- tantalum chromium aluminum carbide (Ta3CrAl2C2) (P3m1): r2SCAN DOS at EF 0.33 per eV per atom
- sodium calcium niobium fluoride (Na2CaNbF8) (I-4m2): r2SCAN shifted to the HSE06 gap real part of the refractive index at 589 nm with the electric field perpendicular to c 1.54, index of refraction along c at a wavelength of 589 nm 1.57
- SrAgScSe2S (Cmcm): HSE06 calculated bandgap 1.9 eV
- intermetallic Ag3GaAl3 (P63/m): r2SCAN ⟨q_Bader⟩(Ag) -0.55 e, ⟨q_Bader⟩(Ga) -0.10 e, ⟨q_Bader⟩(Al) 0.59 e
- thallium protactinium plutonium selenide (Tl3PaPu2Se6) (C2/m): r2SCAN+rVV10 magnetic moment per atom 1.0 μB per atom
- CsSrTaS4 (P21/m): r2SCAN+rVV10 valence-band separation Ev1 − Ev2 0.01 eV
- CuRe2(NH3)4O8 (P-1): r2SCAN+rVV10 electron effective mass along a direction 2° from [01−1] 2.1 mₑ, electron effective mass along a direction 11° from [111] 10 mₑ
- scandium nickel arsenide (ScNi6As4) (P-6m2): r2SCAN Sc 3d PDOS at EF (states/eV/Sc atom) 0.49, Ni 3d PDOS at EF (states/eV/Ni atom) 0.50, As 4s PDOS at EF (states/eV/As atom) 0.062, As 4p PDOS at EF (states/eV/As atom) 0.29
- Pd3Pt2Cu6 (R-3m): r2SCAN Pd 4d PDOS at EF (states/eV/Pd atom) 0.63, Pt 5d PDOS at EF (states/eV/Pt atom) 0.47, Cu 3d PDOS at EF (states/eV/Cu atom) 0.11
- Tl2CaP2O6 (R-3m): r2SCAN average volume per atom 16 Å^3/atom
- Cu3MnTe2S2 (Cmm2): r2SCAN elastic modulus c44 16.2 GPa, elastic modulus c55 16.8 GPa, elastic modulus c66 18.8 GPa
- intermetallic Ir2NbGa (I4/mmm): r2SCAN plasma energy ħω_p 3.40 eV, rms band velocity at the Fermi level 5.32 ×10⁵ m/s, ρ0 × λ 26.6 ×10⁻¹⁶ Ω m², ħω_p,min 2.40 eV, largest principal plasma frequency 4.81 eV, product of bulk resistivity and mean free path (ρ0λ) along the optimal axis 14.8 ×10⁻¹⁶ Ω m²
- NASICON-type LiTi2(PO4)3: r2SCAN bulk modulus B 102 GPa
- bcc Nd: r2SCAN ⟨q_Bader⟩(Nd) 0.00 e
- FeVAsO6 (P42nm): r2SCAN+U ⟨q_Bader⟩(Fe) 1.98 e, ⟨q_Bader⟩(V) 2.25 e, ⟨q_Bader⟩(As) 2.90 e, ⟨q_Bader⟩(O) -1.19 e
- intermetallic YScAgZn (F-43m): r2SCAN distance between the nearest scandium and silver atoms 3.03 Å, distance between the nearest yttrium and silver atoms 3.03 Å, distance between the nearest yttrium and zinc atoms 3.03 Å